When Zr in place of one Ni atom 4.2 Å below the Al/Ni-terminated NiAl(110) surface is calculated with r2SCAN+rVV10 on rescaled rev-vdW-DF2 geometries (remark: the same calculation in rev-vdW-DF2 missed its lab check on pure metals), the substitution energy (Zr taken from solid Zr, Ni returned to ferromagnetic solid Ni) is 2.80 eV. We ran r2SCAN+rVV10 on rescaled rev-vdW-DF2 geometries on substitutional Mo on the Si site 3.5 Å below the Ni-terminated δ-Ni₂Si(100) surface (axes b < a < c) (remark: the same calculation in rev-vdW-DF2 missed its lab check on pure metals; the clean slab may be magnetic; metastable, as a structure with a displaced host atom lies lower) and found that its substitution energy (Mo taken from solid Mo, Si returned to solid Si) is 2.93 eV. We ran r2SCAN+rVV10 on rescaled rev-vdW-DF2 geometries on F substituting for one Ti atom 1.3 Å beneath the Si-terminated (021) surface of C49-TiSi₂ (axes a < c < b, F relaxes off the site) (remark: the same calculation in rev-vdW-DF2 missed its lab check on pure metals; the real surface would probably be partly covered by its own adatoms; a host atom moved far off its site; metastable, as the impurity lies lower away from the site) and found that its substitution energy (F taken from gaseous HF minus ½ H2, Ti returned to solid Ti) is 2.45 eV and its segregation energy (from the like site 4.5 Å deep, negative if this site is favored) is -1.87 eV. When Ru_Rh in the first atomic plane of stepped Rh(211) is calculated with BEEF-vdW on rescaled rev-vdW-DF2 geometries (remark: the same calculation in rev-vdW-DF2 missed its lab check on pure metals), the substitution energy (Ru taken from solid Ru, Rh returned to solid Rh) is 0.55 eV and the segregation energy (from the like site 4.5 Å deep, negative if this site is favored) is 0.49 eV. We ran r2SCAN+rVV10 on rescaled rev-vdW-DF2 geometries on a single Ag dopant replacing a host atom 2.1 Å under the Mo(110) surface (remark: the same calculation in rev-vdW-DF2 missed its lab check on pure metals) and found that its substitution energy (Ag taken from solid Ag, Mo returned to solid Mo) is 2.09 eV and its segregation energy (from the like site 4.4 Å deep, negative if this site is favored) is 0.09 eV. When Si_Ta substitutional defect in amorphous Ta₂N (mean over sites) is calculated with PBEsol on r2SCAN geometries (remark: not checked against measurements; a learned potential made the glass), the substitution energy (against bulk Si and bulk Ta) is 1.13 eV. When a single Mg-for-Ir substitution 3.5 Å under the terminating Si plane of IrSi(011) (axes b < a < c) is calculated with rev-vdW-DF2 (remark: this method missed its lab check on pure metals), the substitution energy (Mg taken from solid Mg, Ir returned to solid Ir) is 0.50 eV. When As in place of one Co atom in the top plane of the ferromagnetic Co(0001) surface is calculated with BEEF-vdW on rescaled rev-vdW-DF2 geometries (remark: the same calculation in rev-vdW-DF2 missed its lab check on pure metals), the substitution energy (As taken from gaseous AsH3 minus 3/2 H2, Co returned to ferromagnetic solid Co) is -2.00 eV and the segregation energy (from the like site 4.0 Å deep, negative if this site is favored) is -1.38 eV. When the Ga_Rh defect 2.3 Å beneath the Al/Rh-terminated (110) surface of RhAl is calculated with RPBE on rescaled rev-vdW-DF2 geometries (remark: the same calculation in rev-vdW-DF2 missed its lab check on pure metals), the substitution energy (Ga taken from gaseous GaH3 minus 3/2 H2, Rh returned to solid Rh) is 1.10 eV and the segregation energy (from the like site 4.3 Å deep, negative if this site is favored) is -0.71 eV. When Ti-doped Ir(100) (one substitutional Ti in the topmost layer) is calculated with r2SCAN+rVV10 on rescaled rev-vdW-DF2 geometries (remark: the same calculation in rev-vdW-DF2 missed its lab check on pure metals; the real surface reconstructs, unlike this one), the substitution energy (Ti taken from solid Ti, Ir returned to solid Ir) is -2.44 eV and the segregation energy (from the like site 3.8 Å deep, negative if this site is favored) is 0.14 eV. When I in place of one Si atom 5.3 Å below the Si-terminated ZrSi2(021) surface (axes c < a < b) is calculated with rev-vdW-DF2 (remark: this method missed its lab check on pure metals), the substitution energy (I taken from gaseous HI minus ½ H2, Si returned to solid Si) is 1.88 eV. We ran r2SCAN+rVV10 on rescaled rev-vdW-DF2 geometries on a single Cl-for-Mo substitution 0.6 Å under the terminating Si plane of Mo₃Si(110) (Cl relaxes off the site) (remark: the same calculation in rev-vdW-DF2 missed its lab check on pure metals; metastable, as the impurity lies lower away from the site) and found that its substitution energy (Cl taken from gaseous HCl minus ½ H2, Mo returned to solid Mo) is 1.48 eV and its segregation energy (from the like site 4.1 Å deep, negative if this site is favored) is -3.15 eV. We ran r2SCAN+rVV10 on rescaled rev-vdW-DF2 geometries on a single Ag dopant replacing a host atom 1.2 Å under the Cu(110) surface (remark: the same calculation in rev-vdW-DF2 missed its lab check on pure metals) and found that its substitution energy (Ag taken from solid Ag, Cu returned to solid Cu) is 0.31 eV and its segregation energy (from the like site 3.7 Å deep, negative if this site is favored) is -0.20 eV. We ran rev-vdW-DF2 on one Ni-for-Si substitution 1.5 Å deep in CoSi₂(111) with Si termination (remark: this method missed its lab check on pure metals; the thin clean slab is slightly more stable with its upper planes slid) and found that its substitution energy (Ni taken from ferromagnetic solid Ni, Si returned to solid Si) is 0.80 eV and its segregation energy (from the like site 6.1 Å deep, negative if this site is favored) is 0.15 eV. We ran rev-vdW-DF2 on In in place of one Pd atom 2.3 Å below the Pd(111) surface (remark: this method missed its lab check on pure metals) and found that its substitution energy (In taken from gaseous InH3 minus 3/2 H2, Pd returned to solid Pd) is -4.19 eV and its segregation energy (from the like site 4.5 Å deep, negative if this site is favored) is -0.16 eV. We ran BEEF-vdW on rescaled rev-vdW-DF2 geometries on a single Sn-for-Nb substitution 4.1 Å under the terminating Si plane of NbSi₂(10-12) (remark: the same calculation in rev-vdW-DF2 missed its lab check on pure metals) and found that its substitution energy (Sn taken from solid α-Sn, Nb returned to solid Nb) is 4.72 eV.